First-principles data

When interstitial F next to interstitial F in 4H-SiC (P63mc) (in its lowest form at each charge) is calculated with DD-r2SCAN (remark: not checked against measurements), the lowest principal elastic dipole moment at charge 0 (positive sign: defect expands the lattice) is 14.0 eV, the intermediate principal elastic dipole component, charge 0 (sign convention: positive = expansive) is 18.2 eV and the largest principal value of the elastic dipole tensor in charge state 0 (positive for lattice expansion) is 42.3 eV.
When interstitial carbon in alpha-quartz SiO₂ (P3₂21, no. 154) (charge-state-specific ground-state geometry) is calculated with DD-r2SCAN (remark: the supercell may bias an open shell's anisotropy; not checked against measurements), the lowest principal value of the force dipole tensor at defect charge q = -1, Fermi level at the top of the valence band (positive when it dilates the crystal) is -6.6 eV, the middle eigenvalue of the elastic dipole tensor, charge state -1, E_F at the valence band maximum (positive for lattice expansion) is 2.9 eV and the maximum eigenvalue of the elastic dipole tensor P_ij for q = -1 and E_F = E_VBM (positive = expansive) is 7.9 eV.
When Nb on Al's site in alpha-Al2O3 (R-3c) (in its lowest form at each charge) is calculated with DD-r2SCAN (remark: the supercell may bias an open shell's anisotropy; not checked against measurements), the lowest principal value of the force dipole tensor at defect charge q = +1, Fermi level at the top of the valence band (positive when it dilates the crystal) is 12.5 eV, the middle eigenvalue of the elastic dipole tensor, charge state +1, E_F at the valence band maximum (positive for lattice expansion) is 15.2 eV and the maximum eigenvalue of the elastic dipole tensor P_ij for q = +1 and E_F = E_VBM (positive = expansive) is 19.9 eV.
We ran HSE06 on the aluminum-vacancy pair (Al_Si–Vac_N) in β-Si₃N₄ (charge-state-specific ground-state geometry) (remark: not checked against measurements) and found that its lowest principal value of the force dipole tensor at defect charge q = +2, Fermi level at the top of the valence band (positive when it dilates the crystal) is 8.2 eV, its middle eigenvalue of the elastic dipole tensor, charge state +2, E_F at the valence band maximum (positive for lattice expansion) is 16.0 eV and its maximum eigenvalue of the elastic dipole tensor P_ij for q = +2 and E_F = E_VBM (positive = expansive) is 21.4 eV.